First-principles data

O dangling bond (backed by one Si) with added H near the interface of SiO2 on Si(110), 5.8 Å into the amorphous SiO2 from interface 1
functional: r2SCAN
remark: one site in one model; shallow levels aren't counted; a lower structure may be missing
stable charge across the gap of Si: 0.00 e

oxygen vacancy near the Si₄O₅N₂/Si(001) interface, 3.4 Å into the amorphous Si4O5N2 from interface 2, at a site bonded to 2 Si
functional: HSE06
remark: one site in one model; shallow levels aren't counted
stable charge across the gap of Si: 0.00 e

F-terminated Si dangling bond (Si2O≡Si-F) near the HfO₂/Si(001) interface, 0.6 Å into the Si from interface 2, the lower (001) face of Si against HfO2
functional: r2SCAN
remark: one site in one model; shallow levels aren't counted; a lower structure may be missing
stable charge across the gap of Si: 0.00 e

O interstitial near the interfaces of a HfO₂/SiO₂/Si(001) gate stack, 3.5 Å into the Si from interface 1, the upper (001) face of Si against SiO2, bonded to 2 Si at charge 0
functional: HSE06
remark: one site in one model; shallow levels aren't counted
stable charge across the gap of Si: 0.00 e

a Si dangling bond (backed by two Si and one O) with added H near the interface of Al2O3 on Si(001), 0.6 Å into the Si from interface 2, the lower (001) face of Si against Al2O3
functional: r2SCAN
remark: one site in one model; shallow levels aren't counted; a lower structure may be missing
stable charge across the gap of Si: 0.00 e